{"compound": "bare Cu(111) versus methylated amorphous SiO2 (SiOCH model) with 2.8 Si-CH3 per nm² and 1.4 OH per nm²", "system": "initial uptake of RuO4 after the inhibitor benzenethiol (100 Pa; a layer with a one-molecule gap in each cell wherever it stays), at 10 Pa precursor", "method": "transition-state theory on r2SCAN+rVV10 (no better than guessing on published processes)", "remark": "this method missed its lab check on sticking probabilities; first steps on ideal surfaces, not a film's selectivity; one patch of a glass that a learned potential made; the slab may have a lower form; this approach missed its lab check on selectivity; uptake on Cu(111) is rough; uptake on SiOCH may be too low", "log10 of the relative uptake rate on Cu(111) versus SiOCH at 150 °C": 11.2, "log10 of the relative uptake rate on Cu(111) versus SiOCH at 250 °C": 9.1, "log10 of the relative uptake rate on Cu(111) versus SiOCH at 350 °C": 7.8}